[HSE06 hybrid DFT] CsKIn3 (I4/mmm, no. 139) (remark: doubtful: it includes the strain energy of another functional's geometry): ΔH_mix relative to Cs2In3 (I4/mmm) and K2In3 (I4/mmm) = 1.445 meV per atom
[HSE06 hybrid DFT] HfMo2Ga2, film with its surfaces parallel to the (100) planes, with a thickness of about 10 Å, orientation given in the ordered crystal's own axes: D(E) averaged from about 0.2 eV below to about 0.2 eV above E_F = 0.483 states/eV per atom
[BEEF-vdW] Mn4RhCo3(100) surface (I4/mmm, no. 139), slab thickness = 4.0 Å: WF = 4.15 eV
[r2SCAN+rVV10] Mo7Ag (P4/mmm), neutral Mo vacancy (site 2 of 3), 32-atom cell, Mo-rich: formation energy = 3.16 eV